Calculated properties

BaAg2InSn [Imm2] by PET-OMat-S (machine-learned potential) -> softest optical mode frequency at q = 0 (negative if unstable) 18.30 cm^-1
silver lithium indium selenide (AgLiIn2Se4) [I-4], on the lattice of NaLiIn2Se4 by DFT-r2SCAN -> softest optical mode frequency at q = 0 (negative if unstable) 43.81 cm^-1
In2Al2AsP3 [P3m1] by DFT-r2SCAN -> softest optical mode frequency at q = 0 (negative if unstable) 45.16 cm^-1
NaSrSb [F-43m] by DFT (LDA) -> softest optical mode frequency at q = 0 (negative if unstable) 133.0 cm^-1
K2CoF2Br2 [C2/m] by HISS -> softest optical mode frequency at q = 0 (negative if unstable) 65.99 cm^-1
RhAl3 intermetallic [C2/c] by PET-OMAD-S (machine-learned potential) -> softest optical mode frequency at q = 0 (negative if unstable) 119.6 cm^-1
yttrium boride (Y3B2) [R-3m], on the lattice of Y3C2 by r²SCAN+D3(BJ) -> softest optical mode frequency at q = 0 (negative if unstable) 59.07 cm^-1
lead tin telluride (Pb4SnTe5) [R-3m], -3% biaxial strain in the (0001) plane, other dimensions held by DFT-r2SCAN -> softest optical mode frequency at q = 0 (negative if unstable) 34.68 cm^-1
titanium platinum thallium antimonide (Ti2Pt2TlSb) [I-42d] by DFT-PBEsol -> softest optical mode frequency at q = 0 (negative if unstable) 65.26 cm^-1
tetrafluoromethane phase II, at 2 GPa by PET-OMAD-S+D3(BJ) (machine-learned potential) -> softest optical mode frequency at q = 0 (negative if unstable) 52.13 cm^-1
Ba3AsBr3 [Pm-3m], on the lattice of Sr3AsBr3 by r²SCAN+D3(BJ) -> softest optical mode frequency at q = 0 (negative if unstable) -37.57 cm^-1, optical anisotropy Δn (n_e − n_o) 0.000
La6SbPSe4 [C2/m] by DFT-r2SCAN -> softest optical mode frequency at q = 0 (negative if unstable) 75.73 cm^-1